{"formula": "NbCo3", "sg": "Pm-3m", "case": "on the lattice of NbRu3", "xc": "CHGNet 0.3.0 (machine-learned potential)", "arithmetic mean of the Voigt and Reuss shear moduli [GPa]": 18.97, "isotropic Young's modulus in the Voigt–Reuss–Hill (VRH) scheme [GPa]": 52.01, "C11 [GPa]": 78.70, "C12 [GPa]": 61.30, "C44 [GPa]": 31.75, "Poisson's ratio (Voigt–Reuss–Hill average)": 0.371}